{"formula": "migration of the O atom from a deeper site toward the Si-terminated (011) surface of IrSi", "case": "b < a < c, O adlayer at 5.1 nm⁻² (4/cell), most weakly held adatom, most stable subsurface site (≤ 2.15 Å) to most stable surface site, coadsorbed atoms left on the surface", "xc": "rev-vdW-DF2", "remark": "not checked against measurements; the layer reconstructs the surface, and other reconstructions may be lower; a whole plane shifted sideways, so it may depend on the slab's size; metastable, as a structure with another adatom moved lies lower; the saddle leads to a state with another adatom moved; not the effective barrier, as the route passes a lower minimum that would trap the atom", "energy of the saddle point relative to the starting site, without zero-point energy [eV]": 0.28}
{"formula": "inward migration of oxygen at the Al/Ir-terminated (110) surface of IrAl", "case": "O coverage 9.8 nm⁻² (5 per cell), least strongly bound atom, lowest-energy subsurface site at depth ≤ 2.15 Å → lowest-energy site at depth 2.15–4.3 Å, others stay on the surface", "xc": "rev-vdW-DF2", "remark": "not checked against measurements; the saddle leads to a state with a displaced host atom; not the effective barrier, as the route passes a lower minimum that would trap the atom", "energy of the saddle point relative to the starting site, without zero-point energy [eV]": 2.43}
{"formula": "outward hopping of atomic chlorine at Si-terminated tetragonal MoSi2(112)", "case": "chlorine at 1.2 atoms per nm², moving from its lowest energy minimum at depths of 2.15 to 4.3 Å to its lowest at depths up to 2.15 Å", "xc": "RPBE on rescaled rev-vdW-DF2 geometries", "remark": "not checked against measurements; metastable, as a structure with a displaced host atom lies over 1 eV lower; the saddle leads to a state with a displaced host atom; not the effective barrier, as the route passes a lower minimum that would trap the atom", "energy of the saddle point relative to the starting site, without zero-point energy [eV]": 0.29}
{"formula": "O diffusion into the Si-terminated Mo3Si(110) surface", "case": "O coverage 4.4 nm⁻² (3 per cell), least strongly bound atom, lowest-energy subsurface site at depth ≤ 2.15 Å → lowest-energy site at depth 2.15–4.3 Å, others stay on the surface", "xc": "RPBE on rescaled rev-vdW-DF2 geometries", "remark": "not checked against measurements; a host atom moved far off its site; not the effective barrier, as the route passes a lower minimum that would trap the atom", "energy of the saddle point relative to the starting site, without zero-point energy [eV]": 1.98}
{"formula": "outward oxygen transport at the (111)-oriented rhodium surface", "case": "weakest-bound O_ads of 3 per cell (5.3 atoms nm⁻²), starting 2.15–4.3 Å below the surface and ending in the first 2.15 Å below it, both at minimum-energy sites, coadsorbates staying on the surface", "xc": "r²SCAN+rVV10 on rescaled rev-vdW-DF2 geometries", "remark": "not checked against measurements; the slab may have a lower magnetic state; not the effective barrier, as the route passes a lower minimum that would trap the atom", "energy of the saddle point relative to the starting site, without zero-point energy [eV]": 1.69}